First-principles data

DFT-PBEsol predicts that B3 magnesium selenide (+1.2% equibiaxial strain in (111)) has an average high-frequency dielectric constant of 4.738, a directionally averaged long-wavelength refractive index of 2.177 and a Δn (ne − no) of -0.003. In the lab, unstrained MgSe (phase not stated) shows a refractive index of 2.42 (at 589 nm). In the lab, unstrained MgSe (rock-salt, Fm-3m) shows an electronic permittivity of 5.95.